According to r2SCAN-D4//ωB97X-D3(BJ), gaseous RhCp(NH3) (name: ammine(cyclopentadienyl)rhodium) (remark: not checked against measurements; the ion is at best metastable) has a vertical detachment energy (VDE) of the structurally rearranged anion of 0.68 eV.
At the ωB97M-V//ωB97X-D3(BJ) level, gaseous ZrH2Cl (name: chlorodihydridozirconium) (remark: not checked against measurements; a ground state's spin is unsure) shows a vertical detachment energy (VDE) of the anion of 1.22 eV.
At the CCSD(T)//ωB97X-D3(BJ) level, gaseous IrCl2(OH) (name: dichloro(hydroxo)iridium) (remark: not checked against measurements) shows a vertical detachment energy (VDE) of the anion of 3.29 eV.
According to B2GP-PLYP-D3(BJ)//ωB97X-D3(BJ), gaseous Mo(NtBu)2(OH) (name: bis(tert-butylimido)(hydroxo)molybdenum) (remark: not checked against measurements; spin-contaminated) has a vertical detachment energy (VDE) of the anion of 1.46 eV.
According to PBE0-D3(BJ)//ωB97X-D3(BJ), gaseous nPr (name: propyl radical) (remark: not checked against measurements; the ion is at best metastable) has a vertical detachment energy (VDE) of the anion of 0.16 eV.
According to ωB97M-V//ωB97X-D3(BJ), gaseous SnOCl2 (name: dichlorooxotin) (remark: not checked against measurements; spin-contaminated) has a vertical detachment energy (VDE) of the anion of 4.11 eV.
At the CCSD(T)//ωB97X-D3(BJ) level, gaseous Si(nPr)F3 (name: trifluoro(propyl)silane) (remark: not checked against measurements; the ion is at best metastable) shows a vertical detachment energy (VDE) of the anion of 1.58 eV.
At the r2SCAN-D4//ωB97X-D3(BJ) level, gaseous SnMe2I2 (name: diiododimethyltin) (remark: not checked against measurements; probably a little low, as the bonds to iodine come out too short) shows a vertical detachment energy (VDE) of the anion of 2.62 eV.
At the PBE0-D3(BJ)//ωB97X-D3(BJ) level, gaseous Ru(dmae)2 (name: bis(2-dimethylaminoethoxo)ruthenium) (remark: not checked against measurements) shows a vertical detachment energy (VDE) of the anion of 0.20 eV.
According to r2SCAN-D4//ωB97X-D3(BJ), gaseous BH3(OMe2) (name: (dimethyl ether)trihydridoboron) (remark: not checked against measurements; the ion is at best metastable) has an anion VDE (anion is a weakly bound complex of fragments) of 0.52 eV.
At the PBE0-D3(BJ)//ωB97X-D3(BJ) level, gaseous SiMeF3 (name: trifluoro(methyl)silane) (remark: not checked against measurements; the ion is at best metastable) shows a vertical detachment energy (VDE) of the anion of 1.66 eV.
According to B2GP-PLYP-D3(BJ)//ωB97X-D3(BJ), gaseous Rh(EtCp)(CO) (name: carbonyl(ethylcyclopentadienyl)rhodium) (remark: not checked against measurements; lacks the spin-orbit correction) has a vertical detachment energy (VDE) of the anion of 2.11 eV.